Simulation summary

When the (110) tetragonal HgGeSb2 surface (#122) (9.0 Å thick film) is calculated with r2SCAN+SOC, the electron affinity is 4.5 eV.

When the (0001) surface of La3Co3Sb (P63/m) (10.6 Å film) is calculated with r2SCAN, the magnetic moment is 0.5 μB/atom.

When the (101) surface of MoSi2-type Au2Al (I4/mmm) (15.6 Å film) is calculated with MS0, the density of states within about 0.2 eV of the Fermi level is 0.226 states/eV per atom.

We ran HSE06 on Cl substituting for Br (site 1 of 6) in RbGaBr6 (P1) (5.56% Cl) and found that its calculated widest gap near the Fermi level is 3.446 eV and its calculated gap between filled and empty levels is 3.446 eV.

We ran r2SCAN on a neutral iodine monovacancy (site 1 of 2) in rhombohedral CoY7I12 (#148) (40-atom host supercell) and found that its mean outward shift of the defect site's first shell of neighbours is 0.169 Å and its largest shift of a host atom is 0.293 Å.

When a neutral tin monovacancy in cubic Sn2Sc6O (#225) (supercell size: 36 atoms, reference: pure elements) is calculated with PBEsol, the formation energy is 3.9 eV.

When Si substituting for P in CaAg4P2 (Cmmm) (8.33% Si) is calculated with MS-PBEl, the density of states within about 0.4 eV of the Fermi level is 0.241 states/eV per atom.

We ran r2SCAN+SOC on the (010) monoclinic In2Pt2Sr surface (#12) (8.8 Å thick film) and found that its surface energy is 1.0 J/m2.

We ran HSE06 on orthorhombic SnIn3Al4Cu4Sc4 (#71) and found that its formation energy is -0.3 eV/atom.

We ran B1WC on tetragonal FeCs3Br5 (#140) and found that its calculated gap between filled and empty levels is 2.655 eV and its largest spin moment on one atom is 3.524 μB.

We ran PET-OMAD-S (machine-learned potential) on orthorhombic GaTi2Ge3 (#38) (remark: without LO-TO splitting) and found that its highest zone-center phonon is 289 cm-1.

We ran r2SCAN+rVV10 on a bismuth substitutional on tellurium (site 1 of 3) in trigonal Mo2Ta2Se5Te3 (#156) (1 out of 9) and found that its density of states within about 0.4 eV of the Fermi level is 0.353 states/eV per atom, its spin polarisation near the Fermi level is 1.60 %, its net spin moment of the cell is 3.025 μB and its largest spin moment on one atom is 0.422 μB.

We ran PBEsol+DMFT on trigonal VTiZr2S8 (#164) and found that its largest lasting moment of a d shell in the paramagnet is 0.931 μB and its largest instantaneous moment of a d shell is 1.899 μB.

When the (100) tetragonal PtEuGe3 surface (#107) (4.4 Å thick film) is calculated with HSE06 (remark: doubtful: it includes the strain energy of another functional's geometry), the surface energy is 0.9 J/m2.

We ran HSE06 on Rb3TaSe2Po2 (Fmm2) and found that its formation energy is -1.0 eV/atom.

When Li4AlGa3Se8 (I-4m2) is calculated with HSE06, the density is 4.033 g/cm³, the mean distance to the nearest neighbour is 2.444 Å, the lattice constant a is 7.812 Å, the lattice constant c is 12.09 Å, the mean distance from Ga to its 4 nearest neighbours is 2.430 Å and the mean distance from Al to its 4 nearest neighbours is 2.408 Å.

We ran PBEsol on the (11-20) rhombohedral AlGa4As4Sb surface (#160) (8.1 Å thick film) and found that its calculated smallest direct gap is 1.205 eV.

When Ni substituting for Al in purple plague (AuAl2) (Fm-3m) (1 in 16) is calculated with rSCAN (remark: doubtful: it includes the strain energy of another functional's geometry), the substitution energy is 1.4 eV.

When the (010) monoclinic AlZnCu4 surface (#12) (5.2 Å thick film) is calculated with LDA, the work function is 4.4 eV.

When orthorhombic CdSiPAs (#24) is calculated with HSE06, the lattice constant a is 5.763 Å, the lattice constant b is 5.843 Å and the lattice constant c is 10.72 Å.

We ran PET-OMat-S (machine-learned potential) on hexagonal Ni2Fe (#189) and found that its elastic constant C44 is 41.44 GPa, its Poisson's ratio (Hill average) is 0.332, its longitudinal speed of sound in a polycrystal is 5.761 km/s, its transverse speed of sound in a polycrystal is 2.890 km/s and its elastic Debye temperature is 431.8 K.

We ran N12 on Ba2FeO2F2 (I4/mmm) and found that its magnetic moment is 0.5 μB/atom.

When a neutral platinum-on-rhodium antisite defect in orthorhombic Pt5RhY2 (#55) (supercell size: 32 atoms, reference: pure elements) is calculated with HSE06 (remark: doubtful: it includes the strain energy of another functional's geometry), the formation energy is -0.7 eV.

When a nickel substitutional on gold in NiAs-type SnAu (1 out of 16) is calculated with PBEsol (remark: doubtful), the density of states within about 0.4 eV of the Fermi level is 0.324 states/eV per atom.